First-principles data

Task: estimate the SevenNet-0+D3(BJ) (machine-learned potential) result for monoclinic BaBeSnO$_{4}$ in Cm, #8.
Answer: lowest ω$_{opt}$(Γ) (< 0 if imaginary) -44.13 cm^-1